{"compound": "CuCdNb4Br4F24", "space_group": "P-1", "system": "(01-1) surface", "method": "r2SCAN+rVV10", "surface formation energy [J/m^2]": 0.2}
{"compound": "ThScPt2", "space_group": "Fm-3m, #225", "system": "(111) surface plane", "method": "r2SCAN", "remark": "perhaps lowered by a distortion", "surface formation energy [J/m^2]": 0.9}
{"compound": "Nb2Tc", "space_group": "I4/mmm, #139", "system": "(102) surface plane", "method": "r2SCAN", "surface formation energy [J/m^2]": 2.9}
{"compound": "Sr2MgMn2P2O2", "space_group": "I4/mmm, #139", "system": "(106) surface plane", "method": "r2SCAN", "remark": "may be polar", "surface formation energy [J/m^2]": 1.3}
{"compound": "Cr3N2", "space_group": "I4/mmm, #139", "system": "(112) surface plane", "method": "r2SCAN+rVV10", "surface formation energy [J/m^2]": 2.8}
{"compound": "W2AlB2", "space_group": "Cmmm, #65", "system": "(041) surface plane", "method": "PBEsol", "surface formation energy [J/m^2]": 2.6}
{"compound": "MoMnFe", "space_group": "P4122", "system": "(113) surface", "method": "r2SCAN", "surface formation energy [J/m^2]": 2.5}
{"compound": "MnFe", "space_group": "R-3m", "system": "(01-12) surface", "method": "r2SCAN", "surface formation energy [J/m^2]": 1.9}
{"compound": "Sc4CoPd3Bi4", "space_group": "P-43m, #215", "system": "(310) surface plane", "method": "r2SCAN+rVV10", "surface formation energy [J/m^2]": 1.4}
{"compound": "MnWN2", "space_group": "P63/mmc, #194", "system": "(0001) surface plane", "method": "r2SCAN", "remark": "perhaps lowered by a distortion", "surface formation energy [J/m^2]": 2.5}
{"compound": "TaFe2C", "space_group": "I4/mmm, #139", "system": "(001) surface plane", "method": "r2SCAN", "surface formation energy [J/m^2]": 1.8}
{"compound": "Na(H2S)(SeH)", "space_group": "C2/m, #12", "system": "(001) surface plane", "method": "r2SCAN+rVV10", "surface formation energy [J/m^2]": 0.1}
{"compound": "SbO2F", "space_group": "C2/c, #15", "system": "(100) surface plane", "method": "r2SCAN", "surface formation energy [J/m^2]": 0.6}
{"compound": "GaTi2TaO8", "space_group": "P2/c, #13", "system": "(11-1) surface plane", "method": "r2SCAN", "surface formation energy [J/m^2]": 1.2}
{"compound": "CdIn2SnAs4", "space_group": "I-42m, #121", "system": "(211) surface plane", "method": "r2SCAN+rVV10", "surface formation energy [J/m^2]": 0.8}
{"compound": "lithium metathiogermanate", "space_group": "Cmc21, #36", "system": "(110) surface plane", "method": "r2SCAN", "surface formation energy [J/m^2]": 0.4}
{"compound": "Ca2Fe3RuGe4", "space_group": "P1, #1", "system": "(001) surface plane", "method": "r2SCAN", "surface formation energy [J/m^2]": 1.2}
{"compound": "CuAlBPN4", "space_group": "I-4, #82", "system": "(103) surface plane", "method": "r2SCAN", "remark": "may be polar", "surface formation energy [J/m^2]": 2.0}
{"compound": "RuOs2O6", "space_group": "Pnnm, #58", "system": "(211) surface plane", "method": "r2SCAN", "surface formation energy [J/m^2]": 1.7}
{"compound": "Fe4Be3Si", "space_group": "I4/mcm", "system": "(114) surface", "method": "PBEsol", "surface formation energy [J/m^2]": 2.8}
{"compound": "La4SbO4I", "space_group": "P-1", "system": "(021) surface", "method": "r2SCAN+D4", "surface formation energy [J/m^2]": 0.8}
{"compound": "RbBe(BF4)F2", "space_group": "Pm, #6", "system": "(11-1) surface plane", "method": "r2SCAN", "surface formation energy [J/m^2]": 0.2}
{"compound": "Fe4CoB3", "space_group": "I4/mcm", "system": "(101) surface", "method": "PBEsol", "surface formation energy [J/m^2]": 3.1}
{"compound": "Fe7As17", "space_group": "C2/m, #12", "system": "(10-1) surface plane", "method": "r2SCAN", "surface formation energy [J/m^2]": 0.9}